With DFT-PBEsol, we obtain for Zn2Hg2SSe3 (No. 160) a lowest zone-centre optic mode frequency (negative when imaginary) of 19.22 cm-1. Calculations on CaGa2Bi2 (No. 194) with hybrid DFT (HSE06) yield a lowest zone-centre optic mode frequency (negative when imaginary) of 30.61 cm-1. Calculations on Ag2ScGaS4 (No. 121) with DFT-PBEsol yield a lowest zone-centre optic mode frequency (negative when imaginary) of 43.16 cm-1, a ⟨ε_∞⟩ of 7.088 and a direction-averaged n(0) of 2.662. Calculations on AlB4P5 (R3m) with PET-MAD-S 1.6 (machine-learned potential) yield a lowest zone-centre optic mode frequency (negative when imaginary) of 99.51 cm-1. With SevenNet-0 (machine-learned potential), we obtain for Ca2LuRuO6 (No. 12) a lowest zone-centre optic mode frequency (negative when imaginary) of 63.06 cm-1. Calculations on V7Co (No. 200) with MACE-MPA-0 (machine-learned potential) yield a lowest zone-centre optic mode frequency (negative when imaginary) of 92.63 cm-1. Calculations on SbCl5 (antimony pentachloride) (No. 14) (P = 1 GPa) with rVV10 yield a lowest zone-centre optic mode frequency (negative when imaginary) of 26.11 cm-1. With rVV10, we obtain for C26H16 (No. 2) (P = 1.5 GPa) (remark: doubtful: the cell isn't fully relaxed) a lowest zone-centre optic mode frequency (negative when imaginary) of 56.64 cm-1.